DFT results

| compound | system | theory | remark | initial-state zinc 1s core-electron binding energy minus its mean value in the film without defects [eV] | initial-state Zn 1s core-level binding energy shift relative to the same atom in the defect-free structure [eV] |
|---|---|---|---|---|---|
| low-density non-crystalline InGaZnO4 (mass density 5.53 g/cm³) | Zn atom (bonded to 4 O; 2.36 Å from the defect) at interstitial H (charge -1; as a hydroxyl; nearest metals Zn at 2.4 Å, Zn at 2.4 Å, Ga at 2.5 Å, In at 2.9 Å and Ga at 2.9 Å) | DFT-r2SCAN | not checked against measurements; a learned potential made the glass; metals trap two of the electrons, and in HSE06 such forms are almost never as stable as charge +1; includes a lasting rearrangement of the glass; without the cell's charged background, about 0.2 eV higher per unit of positive charge; with the core hole its sign may differ | -0.10 | -0.05 |